rev-vdW-DF2 predicts that an ordered monolayer of the phosphonic acid C6H2F5O3P (R-PO(OH)2 → RPO3H* + H*, R = pentafluorophenyl, H* on a surface anion) on pristine α-Al$_{2}$O$_{3}$(0001) (2.04 molecules per square nanometre, with 2 in the computational cell) (remark: not checked against measurements; protons moved, so the layer isn't quite the equation's product; includes a rearrangement of the surface) has an energy change per molecule on reaction of the gas with the uncoated surface (negative if energy is released) of -4.46 eV and a SAM formation energy per area vs the unfunctionalized surface and gas-phase precursor (favorable when negative) of -9.1 eV/nm².
optB86b-vdW on r²SCAN geometries predicts that the Nb$_{Ti}$ defect in dititanium nitride (Ti$_{2}$N) in No. 136 (element-rich limits at μ$_{i}$ = μ$_{i}$(pure element) or where a vacancy formation energy reaches zero, other compounds neglected) (remark: not checked against measurements) has a solution energy of Nb under Ti-rich conditions, relative to bulk Nb of 0.68 eV and a solution energy of Nb under N-rich conditions, relative to bulk Nb of -1.49 eV.